Computed values

Compound & Space group & Case & Theory & Result \\
\hline
Mn2RuC6N6 & P-31m & - & PBEsol+DMFT & largest local d moment surviving at long times in the paramagnet 4.721 μ_B; largest unscreened (instantaneous) d-shell local moment 4.752 μ_B \\
CuF$_2$ (cupric fluoride) & Cmce & at the lattice parameters of AuF$_2$ & PBEsol+DMFT & largest local d moment surviving at long times in the paramagnet 0.985 μ_B; largest unscreened (instantaneous) d-shell local moment 0.995 μ_B \\
NiPtCo$_2$N & P4/mmm & P = 10 GPa & PBEsol+DMFT & largest local d moment surviving at long times in the paramagnet 0.837 μ_B; largest unscreened (instantaneous) d-shell local moment 1.614 μ_B; mass enhancement m*/m 2.258 \\
NiYS$_3$ & Pnma & -2% (001) biaxial strain & PBEsol+DMFT & largest local d moment surviving at long times in the paramagnet 0.169 μ_B; largest unscreened (instantaneous) d-shell local moment 1.097 μ_B; mass enhancement m*/m 1.232 \\
Ti$_2$TaHfO$_8$ & C2/m & - & PBEsol+DMFT & largest local d moment surviving at long times in the paramagnet 0.387 μ_B; largest unscreened (instantaneous) d-shell local moment 1.223 μ_B; mass enhancement m*/m 1.558 \\
IrCo8 & I4/mmm & at 8 GPa & PBEsol+DMFT & largest local d moment surviving at long times in the paramagnet 0.522 μ_B; largest unscreened (instantaneous) d-shell local moment 1.558 μ_B; mass enhancement m*/m 1.811 \\
TiMoSSe$_3$ & Pm & - & PBEsol+DMFT & largest local d moment surviving at long times in the paramagnet 0.388 μ_B; largest unscreened (instantaneous) d-shell local moment 1.849 μ_B; mass enhancement m*/m 1.243 \\
Li$_{2}$MnSnSe$_{4}$ & #82 & -1.5% (110) biaxial strain & PBEsol+DMFT & largest local d moment surviving at long times in the paramagnet 4.786 μ_B; largest unscreened (instantaneous) d-shell local moment 4.809 μ_B \\
CuCo$_5$Ti$_6$ & Immm & - & PBEsol+DMFT & largest local d moment surviving at long times in the paramagnet 0.455 μ_B; largest unscreened (instantaneous) d-shell local moment 1.637 μ_B; mass enhancement m*/m 1.522 \\
Cr$_2$YSi$_2$ & I4/mmm & -2% (001) biaxial strain & PBEsol+DMFT & largest local d moment surviving at long times in the paramagnet 1.046 μ_B; largest unscreened (instantaneous) d-shell local moment 2.237 μ_B; mass enhancement m*/m 2.080 \\
Fe$_3$Ge & Fm$\bar{3}$m & -1% (110) biaxial strain & PBEsol+DMFT & largest local d moment surviving at long times in the paramagnet 2.332 μ_B; largest unscreened (instantaneous) d-shell local moment 2.594 μ_B \\
Ni$_4$FeRu & Pmmm & - & PBEsol+DMFT & largest local d moment surviving at long times in the paramagnet 2.382 μ_B; largest unscreened (instantaneous) d-shell local moment 2.668 μ_B \\
Ir$_2$Co$_3$Si$_5$ & C2/m & +0.8% uniaxial strain parallel to [100] & PBEsol+DMFT & largest local d moment surviving at long times in the paramagnet 0.212 μ_B; largest unscreened (instantaneous) d-shell local moment 1.362 μ_B; mass enhancement m*/m 1.232 \\
α-nickel molybdate & C2/m & (100) in-plane biaxial strain of +2.4%, no out-of-plane cell relaxation & PBEsol+DMFT & largest local d moment surviving at long times in the paramagnet 1.866 μ_B; largest unscreened (instantaneous) d-shell local moment 1.909 μ_B \\
CdPd$_3$ & P6$_3$/mmc & - & PBEsol+DMFT & largest local d moment surviving at long times in the paramagnet 0.031 μ_B; largest unscreened (instantaneous) d-shell local moment 0.534 μ_B; mass enhancement m*/m 1.046 \\
GaPtIrFe & F$\bar{4}$3m & - & PBEsol+DMFT & largest local d moment surviving at long times in the paramagnet 2.839 μ_B; largest unscreened (instantaneous) d-shell local moment 2.973 μ_B \\